Simulation summary

the F⁻-mediated scission of the Si–O bond of Si(CH$_{2}$NH$_{2}$)(OH)$_{2}$-OSiH$_{3}$, a cluster model of a low-κ film or a silane monolayer, in water (associative attack at 1 molar etchant, with 3 more water molecules included explicitly) was studied in LC-ωPBE-D3(BJ)/SMD//B3LYP-D4 (remark: this method missed its lab check), where its Gibbs free energy barrier at 25 °C (largest rise from the reactants or any preceding minimum) equals 66.4 kJ mol⁻¹ and its log10 k (Eyring, per bond, k in s⁻¹, 25 °C, 1 M etchant) equals 1.2.
EtCOOH adsorbed on bare monoclinic HfO2(-111) (molecularly adsorbed at 0.76 per nm²) was studied in r2SCAN+rVV10 (remark: at best metastable, as a reacted form is lower in r2SCAN+rVV10; a bond of the surface opens), where its E$_{def}$,surf equals 1.65 eV, its adsorbate deformation energy equals 2.48 eV, its interaction energy between the distorted adsorbate and distorted surface equals -6.19 eV and its nonlocal dispersion contribution to the adsorption energy equals -0.40 eV.